Simulation summary

formula  case  method  remark  quadrupole coupling C_Q of ¹⁷O [MHz]  field-gradient asymmetry η
amorphous InGaZnO4 (cooled at 270 K/ps)  O atom (bonded to 2 Ga and 1 Zn; 3.58 Å from the defect) at interstitial H (charge +1; as a hydroxyl; nearest metals Ga at 2.4 Å, Zn at 2.6 Å, Ga at 2.6 Å, In at 2.7 Å and In at 2.7 Å)  DFT-r2SCAN  such values missed their lab check; a learned potential made the glass  5.42  0.39